formula, case, method, highest harmonic frequency [cm⁻¹]
neutral complex [Ge(C6H4O2)(H2O)] in water, "trigonal pyramidal, singlet, ligand bound by 2 phenolic O; ligand, in any protonation state: catecholate", B3LYP-D4/C-PCM with no outer waters, 3798
aqueous [Zr(C6H5O3)(OH)3(H2O)], "distorted octahedral, singlet, ligand bound by 1 carbonyl O and 1 phenolic O; ligand, in any protonation state: maltolate", B3LYP-D4/C-PCM with no outer waters, 3842
neutral complex [Sn(C2H3O2)2(H2O)2] in water, "distorted seesaw, singlet, ligand bound by 2 carboxyl O; ligand, in any protonation state: acetate", B3LYP-D4/C-PCM with no outer waters, 3826